DFT results

DFT-r2SCAN predicts that Cd(SeCN)2 (P21/c) has an E_form of 0.2 eV/atom.

DFT-r2SCAN gives Ho₃SbO₃ (C2/m, No. 12) a K0 of 113 GPa.

r2SCAN, of the electrons alone predicts that HgTlBr₃ (P4/mmm, No. 123) has a birefringence Δn of 0.182 and a refractive index of 2.345.

r2SCAN+rVV10, for the best-conducting or the mean polarisation predicts that Al₃ZnPt₂ (Pn3̄m, No. 224) (remark: above a zero of ε1 at 3.52 eV that is too damped to count) has a lowest plasmon energy for the most conductive or the average polarisation of 17.33 eV.